First-principles data

diffusion of the Al self-interstitial along the metastable form of the coincidence interface of Al3Sc(111) with N-terminated wurtzite AlN(000-1), 4:13 heterointerface supercell, azimuthal angle 13.9°, misfit strain of 3.2% and 3.2% accommodated in AlN / r2SCAN (remark: this method missed its lab check; an idealized interface; the clean interface may be only metastable) / defect segregation energy with respect to bulk Al3Sc (negative = bound): -2.95 eV
diffusion of the Sc self-interstitial along the coincidence interface of Al3Sc(111) with O-terminated α-quartz SiO2(0001), 3:4 heterointerface supercell, azimuthal angle 30°, misfit strain of 1.7% and 1.7% accommodated in SiO2 / PBEsol (remark: the same calculation in r2SCAN missed its lab check; an idealized interface; metastable, as the host can rebuild around the defect; the defect's lowest form includes an antisite, and might come apart; a lower structure may exist) / defect segregation energy with respect to bulk Al3Sc (negative = bound): -4.58 eV
diffusion of the pair of substitutional S and a vacancy on Al sites along the Σ5 (310)[001] symmetric tilt grain boundary in L12 Al3Sc / RPBE (remark: not checked against measurements) / defect segregation energy with respect to bulk Al3Sc (negative = bound): -2.18 eV